Compound; System; Functional; Remark; Shift of the valence band edge on doping (aligned at the host's cores) [eV]; Spectral weight kept by the valence band edge [%]; Share of the valence band edge on Te [%]; Shift of the conduction band edge on doping (aligned at the host's cores) [eV]; Spectral weight kept by the conduction band edge [%]; Share of the conduction band edge on Te [%]
2H-WSe2 (P63/mmc) with Te on 6.25% of the Se sites (2.0×10²¹ cm⁻³); bulk layered crystal, periodic array of neutral dopants, at the undoped r2SCAN+rVV10 lattice, no spin-orbit coupling; HSE06 on r²SCAN+rVV10 geometries; not checked against measurements; 0.021; 98; 1.5; -0.040; 98; 4.6